DFT results

MoO<sub>2</sub>I<sub>2</sub>* on CO-precovered Mo(110), 10.7 CO nm⁻², 1.12 nm² cell by r²SCAN+rVV10//rev-vdW-DF2 (remark: the same calculation in rev-vdW-DF2 missed its lab check on clean surfaces; the layer rearranges into a higher form than its reference, and a lower one may exist; it may split as it lands) → adsorption energy difference from the bare surface (positive if weaker) 4.59 eV
SiH<sub>3</sub>CH<sub>3</sub> adsorbed on the Si-terminated (10-12) face of NbSi<sub>2</sub> after preadsorption of 7.8 CH<sub>3</sub> species per nm², 1.53 nm² cell by r²SCAN+rVV10//rev-vdW-DF2 (remark: the same calculation in rev-vdW-DF2 missed its lab check on clean surfaces; the surface itself rearranges; may include a further rebuilding of the surface; it binds differently on the clean surface) → adsorption energy difference from the bare surface (positive if weaker) 0.68 eV
Al(CH<sub>3</sub>)<sub>3</sub> on ruthenium(0001) with a Me-amd precoverage of 3.1 per nm², 1.59 nm² cell, Me-amd: N,N'-dimethylacetamidinate by RPBE//rev-vdW-DF2 (remark: the same calculation in rev-vdW-DF2 missed its lab check on clean surfaces; a pose with a barely broken bond is lower; an adsorbed state may be short-lived; it may split as it lands; the clean surface's cell may differ in width; it binds differently on the clean surface) → adsorption energy difference from the bare surface (positive if weaker) 0.62 eV